First-principles data

With HISS, we obtain for Cu2Sn (P4/nmm) (remark: doubtful) a D(E) averaged from about 0.4 eV below to about 0.4 eV above EF of 0.248 states/eV per atom.

Calculations on TaIr4Al5 (P4/mmm) with MS-B86bl yield a D(E) averaged from about 0.4 eV below to about 0.4 eV above EF of 0.264 states/eV per atom.

With r2SCAN, we obtain for a Pb-on-Ti substitution in TiAl3N4 (I4/mmm) (20% Pb) a D(E) averaged from about 0.4 eV below to about 0.4 eV above EF of 0.266 states/eV per atom.

With WC, we obtain for Mn3FeAl4 (P4/mmm) a D(E) averaged from about 0.4 eV below to about 0.4 eV above EF of 0.833 states/eV per atom, a spin polarization P close to the Fermi level of -40.57 % and a maximum spin magnetic moment on a single atom of 2.030 μ_B.

Calculations on PtCu3Zn4 (Pmma) with SG4 yield a D(E) averaged from about 0.4 eV below to about 0.4 eV above EF of 0.297 states/eV per atom.

Calculations on a neutral Y vacancy in YRh2NiSi2 (Imma) (36-atom cell) with r2SCAN yield a D(E) averaged from about 0.4 eV below to about 0.4 eV above EF of 0.340 states/eV per atom.

With WC, we obtain for a neutral Hf-on-Mn antisite in Hf4Mn (I4/m) (25-atom cell) a D(E) averaged from about 0.4 eV below to about 0.4 eV above EF of 1.065 states/eV per atom.

With r2SCAN, we obtain for a Sn-on-In substitution in Cu5In (P-62m) (1 in 6) a D(E) averaged from about 0.4 eV below to about 0.4 eV above EF of 0.289 states/eV per atom.

With PBEsol, we obtain for a neutral Ag vacancy (site 1 of 2) in RbAgBr3 (I4/m) (30-atom cell) a D(E) averaged from about 0.4 eV below to about 0.4 eV above EF of 0.361 states/eV per atom.

Calculations on Hg substituting for Ga in Mg3Ru3Ga2B (P31m) (1 in 6) with BEEF-vdW yield a D(E) averaged from about 0.4 eV below to about 0.4 eV above EF of 0.620 states/eV per atom.

Calculations on Pt3Ir2Al (Cmmm) with LDA yield a D(E) averaged from about 0.4 eV below to about 0.4 eV above EF of 1.020 states/eV per atom.

With HSE06, we obtain for La2Ni3P4 (P-4m2) a D(E) averaged from about 0.4 eV below to about 0.4 eV above EF of 0.277 states/eV per atom.

With HSE06, we obtain for a W-on-Hf substitution (site 4 of 5) in Hf7TiC2N2 (Pmm2) (1 in 21) a D(E) averaged from about 0.4 eV below to about 0.4 eV above EF of 0.345 states/eV per atom.

With HSE12, we obtain for a F-on-N substitution (site 3 of 8) in Cr2WMoN4 (P3m1) (4.17% F) a D(E) averaged from about 0.4 eV below to about 0.4 eV above EF of 0.251 states/eV per atom.

With rVV10, we obtain for CrPt12Pd3 (P4/mmm) a D(E) averaged from about 0.4 eV below to about 0.4 eV above EF of 1.413 states/eV per atom, a spin polarization P close to the Fermi level of 13.51 % and a maximum spin magnetic moment on a single atom of 2.389 μ_B.

Calculations on a Cd-on-Mn substitution (site 1 of 2) in Ti3Mn2 (P4/mmm) (1 in 16) with BEEF-vdW yield a D(E) averaged from about 0.4 eV below to about 0.4 eV above EF of 1.166 states/eV per atom, a spin polarization P close to the Fermi level of -16.99 %, a net spin magnetisation per cell of 3.535 μ_B and a maximum spin magnetic moment on a single atom of 0.741 μ_B.

With WC, we obtain for HfZrAg2 (P4mm) a D(E) averaged from about 0.4 eV below to about 0.4 eV above EF of 0.536 states/eV per atom.

Calculations on a Cd-on-Cu substitution in CuSbF6 (P-31c) (1 in 6) with PBEsol yield a D(E) averaged from about 0.4 eV below to about 0.4 eV above EF of 0.208 states/eV per atom.

Calculations on a Sr-on-Ag substitution in L12 Ag3In (1 in 24) with PBEsol yield a D(E) averaged from about 0.4 eV below to about 0.4 eV above EF of 0.330 states/eV per atom.

With PBEsol, we obtain for EuPt4In (F-43m) a D(E) averaged from about 0.4 eV below to about 0.4 eV above EF of 1.531 states/eV per atom, a spin polarization P close to the Fermi level of 74.48 % and a maximum spin magnetic moment on a single atom of 6.609 μ_B.

With r2SCAN+SOC, we obtain for an In-on-Mg substitution (13-fold site) in Mg4Pd5Bi4 (R3m) (6.25% In) a D(E) averaged from about 0.4 eV below to about 0.4 eV above EF of 0.345 states/eV per atom.

Calculations on an Al-on-Zn substitution in BaPtZn (P6_3/mmc) (1 in 12) with PBEsol yield a D(E) averaged from about 0.4 eV below to about 0.4 eV above EF of 0.471 states/eV per atom.

With r2SCAN+rVV10, we obtain for α-TiCr2 a D(E) averaged from about 0.4 eV below to about 0.4 eV above EF of 0.598 states/eV per atom.

Calculations on an Ag-on-Pt substitution (next to 2 In and 10 Pt) in Pt5In (P-62m) (1 in 30) with HSE06 yield a D(E) averaged from about 0.4 eV below to about 0.4 eV above EF of 0.692 states/eV per atom.

Calculations on neutral antisite Lu on the Al sublattice in LuAlSi (Cmcm) (36-atom cell) with r2SCAN+SOC yield a D(E) averaged from about 0.4 eV below to about 0.4 eV above EF of 0.315 states/eV per atom.

With BEEF-vdW, we obtain for a Pb-on-Al substitution in CoAl2 (P4/mmm) (1 in 16) a D(E) averaged from about 0.4 eV below to about 0.4 eV above EF of 0.491 states/eV per atom.

With vdW-DF3-opt1, we obtain for a neutral S vacancy (site 3 of 3) in Y8P3S4 (C2/m) (30-atom cell) a D(E) averaged from about 0.4 eV below to about 0.4 eV above EF of 0.431 states/eV per atom.

Calculations on Ge substituting for Bi in NaBi2 (Fd-3m) (1 in 16) with PBEsol (remark: doubtful) yield a D(E) averaged from about 0.4 eV below to about 0.4 eV above EF of 0.284 states/eV per atom.

With HSE06, we obtain for MgCdAgCu (F222) a D(E) averaged from about 0.4 eV below to about 0.4 eV above EF of 0.247 states/eV per atom.

Calculations on Ge2MnSe4 (R-3m) with rVV10 yield a D(E) averaged from about 0.4 eV below to about 0.4 eV above EF of 0.485 states/eV per atom, a spin polarization P close to the Fermi level of -4.14 % and a maximum spin magnetic moment on a single atom of 3.086 μ_B.

With r2SCAN+SOC, we obtain for neutral antisite Mo on the P sublattice (site 3 of 6) in WMo3P6As2 (Cm) (36-atom cell) a D(E) averaged from about 0.4 eV below to about 0.4 eV above EF of 0.238 states/eV per atom.

With LDA, we obtain for ZrIn6 (Fm-3m) a D(E) averaged from about 0.4 eV below to about 0.4 eV above EF of 0.525 states/eV per atom.